{"compound": "gas-phase complex formed between RuOF₄ and NH₃ prior to the addition step that gives Ru(NH₂)(OH)F₄", "system": "multiplicity: singlet", "method": "ωB97M-V//ωB97X-D3(BJ)", "remark": "not checked against measurements", "enthalpy at 298 K relative to the separated reactants [kJ/mol]": -86.7}